{"compound": "BiSb3Te6", "system": "sheet", "method": "PBE", "electron affinity [eV]": 4.22}
{"compound": "LiInSe2", "space_group": "Pna21", "system": "(010) surface, 12.6 Å film", "method": "PBEsol+D3(BJ)", "electron affinity [eV]": 4.21}
{"compound": "rhombohedral GaInO4Zn", "space_group": "R3m", "system": "(11-20) slab, film thickness 4.9 Å", "method": "PBE", "electron affinity [eV]": 4.35}
{"compound": "monoclinic ordered MoTe0.5S1.5", "space_group": "Cm", "system": "sheet, 1L", "method": "PBE+D3(BJ)", "remark": "doubtful", "electron affinity [eV]": 3.54}
{"compound": "rhombohedral ordered Sc0.5Al0.5N", "space_group": "R3m", "system": "(11-20) slab, film thickness 8.2 Å", "method": "r2SCAN", "electron affinity [eV]": 2.04}
{"compound": "rutile O2Ti", "space_group": "P42/mnm", "system": "(110) slab, film thickness 12.9 Å", "method": "r2SCAN", "electron affinity [eV]": 5.30, "experiment": "O2Ti (rutile, P42/mnm): electron affinity = 3.9 eV (approximate)"}
{"compound": "MgH4ZnO4", "space_group": "P2/m", "system": "sheet, 2 layers", "method": "PBE+D3", "electron affinity [eV]": 1.27}
{"compound": "trigonal MoSTe", "space_group": "P-3m1", "system": "sheet, 2-layer-thick film", "method": "PBE+D3(BJ)", "electron affinity [eV]": 5.00}
{"compound": "rhombohedral AsBrCd2", "space_group": "R3m", "system": "sheet, 1L", "method": "HSE06", "remark": "doubtful", "electron affinity [eV]": 4.23}
{"compound": "Ga2TeSe", "space_group": "P3m1", "system": "sheet, 3 layers", "method": "PBE+D3(BJ)", "remark": "doubtful", "electron affinity [eV]": 3.86}
{"compound": "r-BN", "system": "sheet, 2-layer-thick film", "method": "HSE06@PBE", "remark": "doubtful", "electron affinity [eV]": 0.83, "experiment": "BN (cubic, F-43m): electron affinity = -0.3 eV"}
{"compound": "B1 MgO", "system": "(110) slab, film thickness 10.4 Å", "method": "LDA", "electron affinity [eV]": 2.96, "experiment": "MgO (Fm-3m): electron affinity = 1 eV"}
{"compound": "ordered Mg0.25Zn0.75O", "system": "(010) film, ~8 Å slab cut parallel to the {110} planes of the tetragonal parent structure", "method": "PBE", "electron affinity [eV]": 5.81}
{"compound": "Na2LiN3O6", "space_group": "Imm2", "system": "(010) surface, 15.4 Å film", "method": "HSE06@PBE", "electron affinity [eV]": 2.19}
{"compound": "tetragonal HfO2", "space_group": "P42/nmc", "system": "(100) slab, film thickness 5.4 Å", "method": "PBEsol", "electron affinity [eV]": 2.10, "experiment": "HfO2 (phase not stated): electron affinity = 2.5 eV"}
{"compound": "α-quartz O2Si", "system": "(0001) slab, film thickness 9.1 Å", "method": "r2SCAN+rVV10", "electron affinity [eV]": 4.44, "experiment": "O2Si (amorphous): electron affinity = 0.9 eV (298 K)"}
{"compound": "PbSb2O6-type CaO6Sb2", "system": "(11-20) slab, film thickness 5.3 Å", "method": "HSE06@PBE", "electron affinity [eV]": 5.05}
{"compound": "CuPt-ordered In0.5Al0.5P", "system": "(11-20) slab, film thickness 8.1 Å", "method": "LAK", "electron affinity [eV]": 3.87}
{"compound": "monoclinic ordered Hf0.5Zr0.5O2", "space_group": "P21", "system": "(001) slab, film thickness 5.2 Å", "method": "WC", "electron affinity [eV]": 0.96}
{"compound": "rhombohedral Bi2GeTe4", "space_group": "R-3m", "system": "sheet, 1L", "method": "LDA", "electron affinity [eV]": 4.47}
{"compound": "rutile GeO2", "system": "(001) slab, film thickness 5.8 Å", "method": "revTPSS", "electron affinity [eV]": 5.50}
{"compound": "Bi2InSbTe6", "space_group": "Pm", "system": "sheet, 1 layer", "method": "r2SCAN+D3(BJ)", "remark": "doubtful", "electron affinity [eV]": 4.76}
{"compound": "trigonal Cd2S2SeZn", "space_group": "P3m1", "system": "(11-20) slab, film thickness 6.2 Å", "method": "HSE06@PBE", "electron affinity [eV]": 3.87}
{"compound": "antifluorite Mg2Sn", "space_group": "Fm-3m", "system": "(111) surface, 15.7 Å film", "method": "revPBE", "electron affinity [eV]": 3.17}